Calculated properties

unsupported (110) nanosheet comprising 8 cationic layers of orthorhombic Pca21-Hf0.5Zr0.5O2, polar axis c, Hf and Zr in alternate planes, with 1 NH3 taken up on each face per 37 Å² cell by r2SCAN+rVV10 (remark: not checked against measurements) -> mean bond length in cation layer 1 (counted from the surface, mean of both faces) 2.092 Å, mean bond length in cation layer 2 (counted from the surface, mean of both faces) 2.133 Å, mean bond length in cation layer 3 (counted from the surface, mean of both faces) 2.135 Å, mean bond length in cation layer 4 (counted from the surface, mean of both faces) 2.138 Å
vacuum-separated ZrO2 (001) slab containing 8 cation planes and constructed from the tetragonal structure (space group P42/nmc), indexed on a 3.6 × 3.6 × 5.2 Å cell, bare by r2SCAN+rVV10 (remark: not checked against measurements) -> mean bond length in cation layer 1 (counted from the surface, mean of both faces) 2.055 Å, mean bond length in cation layer 2 (counted from the surface, mean of both faces) 2.119 Å, mean bond length in cation layer 3 (counted from the surface, mean of both faces) 2.142 Å, mean bond length in cation layer 4 (counted from the surface, mean of both faces) 2.149 Å
unsupported (011) nanosheet comprising 8 cationic layers of orthorhombic Pca21-HfO2, polar axis c, with 5 H2O taken up on each face per 37 Å² cell by r2SCAN+rVV10 (remark: not checked against measurements) -> mean bond length in cation layer 1 (counted from the polarization's positive face) 2.118 Å, mean bond length in cation layer 2 (counted from the polarization's positive face) 2.129 Å, mean bond length in cation layer 3 (counted from the polarization's positive face) 2.119 Å, mean bond length in cation layer 4 (counted from the polarization's positive face) 2.119 Å, mean bond length in cation layer 5 (counted from the polarization's positive face) 2.116 Å, mean bond length in cation layer 6 (counted from the polarization's positive face) 2.121 Å